DFT results

Cl5CuLi4 (space group R3m)
functional: TPSS
remark: doubtful: it includes the strain energy of another functional's geometry
formation energy from the elements: -1.56 eV atom⁻¹

HfTiCoIn (space group P4mm)
functional: DFT-PBEsol
formation energy from the elements: -0.27 eV atom⁻¹

SnTe4Zr (space group Imm2)
functional: DFT (LDA)
remark: doubtful: it includes the strain energy of another functional's geometry
formation energy from the elements: -0.53 eV atom⁻¹

AsBiGaLa (space group C2221)
functional: r²SCAN-L
remark: doubtful: it includes the strain energy of another functional's geometry
formation energy from the elements: -0.78 eV atom⁻¹

Pd5Ag2Se (space group I4mm)
functional: DFT-r2SCAN
formation energy from the elements: -0.09 eV atom⁻¹

Mn8NbRu3 (space group P3m1)
functional: DFT-PBEsol
formation energy from the elements: -0.12 eV atom⁻¹

BrCClY2 (space group P1)
functional: vdW-DF2
remark: doubtful: it includes the strain energy of another functional's geometry
formation energy from the elements: -1.69 eV atom⁻¹

Ca2FeNi3P4 (space group P-4m2)
functional: DFT-HSE06
remark: not the ground state; doubtful: the cell isn't fully relaxed
formation energy from the elements: -0.80 eV atom⁻¹

Pb4Po3Te (space group Pm-3m)
functional: DFT-PBEsol
formation energy from the elements: -0.26 eV atom⁻¹

SnC2N2O2 (space group P-1)
functional: rev-vdW-DF2
formation energy from the elements: -0.56 eV atom⁻¹

CsLaO6Ta2 (space group Fm-3m)
functional: SCAN
formation energy from the elements: -2.89 eV atom⁻¹

In3Al4P4Bi3 (space group R3m)
functional: DFT-PBEsol
formation energy from the elements: -0.12 eV atom⁻¹

Al2CuNi2Pt (space group Amm2)
functional: SCAN+rVV10
remark: doubtful: it includes the strain energy of another functional's geometry
formation energy from the elements: -0.63 eV atom⁻¹

Ag2CuO2Se2Sr2 (space group I4/mmm)
functional: DFT-r2SCAN
formation energy from the elements: -1.46 eV atom⁻¹

AlPd3 (space group Pm-3m)
functional: LAK
formation energy from the elements: -0.49 eV atom⁻¹

CsNa2P (space group R3m)
functional: DFT (LDA)
remark: doubtful: it includes the strain energy of another functional's geometry
formation energy from the elements: -0.30 eV atom⁻¹